Calculated properties

compound	space group	theory	remark	result	observed
AgAs	P63/mmc	DFT-PBEsol	-	density 7.828 g/cm³; mean distance to the nearest neighbour 2.706 Å; lattice constant a 4.042 Å; lattice constant c 5.481 Å; mean distance from the Ag site to its 8 nearest neighbours 2.715 Å	-
trigonal Sb2O3	P-3m1	DFT-r2SCAN	-	density 6.857 g/cm³; mean distance to the nearest neighbour 2.238 Å; lattice constant a 3.807 Å; lattice constant c 5.624 Å; mean distance from the Sb site to its 7 nearest neighbours 2.410 Å	Sb2O3 (phase not stated): density 5670 kg/m³ (293 K)
cubic K2PbIF6	Fm-3m	DFT-r2SCAN	-	density 3.607 g/cm³; mean distance to the nearest neighbour 2.457 Å; lattice constant a 9.896 Å; mean distance from the I site to its 6 nearest neighbours 2.851 Å	-
orthorhombic MgCoO2	Pmc21	DFT-PBEsol	not the ground state	density 4.129 g/cm³; mean distance to the nearest neighbour 1.947 Å; lattice constant a 3.285 Å; lattice constant b 5.511 Å; lattice constant c 5.121 Å; mean distance from the Co site to its 4 nearest neighbours 1.952 Å	-